Simulation summary

rev-vdW-DF2//r²SCAN+rVV10 predicts that the reaction C4H9S* + H* → BuSH at a full inhibitor layer of butanethiol (bound by BuSH + NH2* → C4H9S* + NH3; 3.8 per nm²) on aminated monoclinic HfO2(001), with 3.8 bridging NH2 and 3.8 bridging OH per nm² (1.06 nm² cell) (remark: r2SCAN+rVV10 missed its lab check on layers' densities and losses; the slab has a lower form) has a heat of reaction at the DFT energy level (ΔE), to adsorbed products of 0.45 eV, an energy change of reaction, with the gaseous product released from the surface of 1.53 eV and a product desorption energy of 1.09 eV.